First-principles data

## non-crystalline InGaZnO4, Ga atom (bonded to 4 O; 3.61 Å from the defect) at interstitial H (charge -1; as H on metal; nearest metals In at 1.7 Å, Ga at 1.9 Å, Ga at 2.9 Å, In at 3.4 Å and In at 3.5 Å)
HSE06 on r2SCAN geometries results
remark: such values missed their lab check; a learned potential made the glass; usually not the lowest form at this charge; the sign means little, as η is near 1
C_Q(⁷¹Ga): 17.0 MHz